compound & space group & functional & remark & electron effective mass [m_e] \\
\hline
AlIn2GaN4 & Cm & GGA-PBE & - & 0.10 \\
As$_4$Ga$_3$In & No. 38 & r2SCAN meta-GGA & - & 0.03 \\
Al$_3$BGa$_2$N$_6$ & No. 157 & GGA-PBE & - & 0.29 \\
InN$_3$ScY & No. 10 & DFT-LDA & doubtful & 0.45 \\
Na$_2$NbO$_6$Ta & No. 5 & DFT-LDA & doubtful & 2.25 \\
Ga6As3PN2 & P1 & GGA-PBEsol & - & 0.09 \\
BrClMgNa$_4$Te$_2$ & No. 107 & PBE+D3(BJ) & - & 0.34 \\
Ge4SSeTe2 & Pm & r2SCAN meta-GGA & doubtful: the gap is so narrow that the bands may be inverted & 0.18 \\
Sn3Si3N8 & Pm & GGA-PBEsol & - & 0.29 \\
Cl$_{12}$Cs$_4$Ga$_2$LiNa & No. 160 & GGA-PBE & - & 0.80 \\
Sc2TaNbN4O2 & Amm2 & GGA-PBE & doubtful & 0.43 \\
AsCd$_2$P$_3$ & No. 5 & GGA-PBEsol & - & 0.28 \\
Ba$_3$O$_8$Sn$_4$Sr & No. 1 & GGA-PBEsol & - & 0.67 \\
AlGa$_2$In$_2$P$_5$ & No. 8 & r2SCAN meta-GGA & - & 0.34 \\
FHfN & No. 31 & GLLB-SC & doubtful & 0.90 \\
SnGeSeTe & R3m & revPBE & - & 0.30 \\